First-principles data

Crystal & System & Functional & Remark & Result \\
\hline
sulfur interstitial in the subsurface region of tetragonal MoSi₂(112) (Si-terminated) & S coverage of 1.2 atoms/nm², most favorable site at most 2.15 Å beneath the surface & rev-vdW-DF2 & metastable, as a structure with a displaced host atom lies over 1 eV lower & S vibrational frequency (lowest of three modes, frozen lattice) 295 1/cm; middle of three vibrational eigenfrequencies with only the S atom free to move 323 1/cm; ν_max(S) (highest of 3 modes, fixed host) 454 1/cm \\
atomic S adsorbate on the Rh(111) slab & most favorable site, 1.8 S atoms nm⁻² & rev-vdW-DF2 & - & S vibrational frequency (lowest of three modes, frozen lattice) 232 1/cm; middle of three vibrational eigenfrequencies with only the S atom free to move 237 1/cm; ν_max(S) (highest of 3 modes, fixed host) 347 1/cm \\
subsurface S interstitial in Ru(0001) & most stable subsurface site at depths of 2.15 to 4.3 Å, 1.7 S per nm² & rev-vdW-DF2 & metastable, as a structure with a displaced host atom lies lower & S vibrational frequency (lowest of three modes, frozen lattice) 435 1/cm; middle of three vibrational eigenfrequencies with only the S atom free to move 471 1/cm; ν_max(S) (highest of 3 modes, fixed host) 473 1/cm \\
S in-diffusion saddle point for the mixed Ni–Si termination of NiSi(111) & axes b < a < c, 1.3 S atoms/nm², between its most stable site up to 2.15 Å deep and that 2.15 to 4.3 Å deep & rev-vdW-DF2 & the saddle leads to a state with a displaced host atom & smaller of the two sulfur normal-mode frequencies transverse to the reaction path with the host immobilized 201 1/cm; larger of the two sulfur normal-mode frequencies transverse to the reaction path with the host immobilized 394 1/cm \\